First-principles data

CH₃C(C)(CH₃)NH₂/Ru(0001) adsorption system by r2SCAN+rVV10//rev-vdW-DF2 (remark: the same calculation in rev-vdW-DF2 missed its lab check) → E_form (ref. CH₄(g), NH₃(g), H₂(g)) 2.04 eV
H adatom on the Mo(110) surface with an initial NH areal density of 12.5 nm⁻², simulation cell of 1.12 nm² in the surface plane by rev-vdW-DF2 (remark: this method missed its lab check on clean surfaces) → formation energy relative to H₂(g) -0.40 eV, E_ads − E_ads(clean surface), positive if weaker 0.31 eV
V_O defect in amorphous InGaZnO₄ with a low density of 4.75 g/cm³, mean over 3 sampled sites with 1 In + 2 Ga around O, Fermi level at the conduction band bottom, relative to ½O₂ by HSE (remark: a learned potential made the glass; not checked against measurements) → formation energy in charge state +2 4.26 eV
CH₃C(O)O/Rh(111) adsorption system by rev-vdW-DF2 (remark: this method missed its lab check) → E_form (ref. CH₄(g), H₂O(g), H₂(g)) 1.42 eV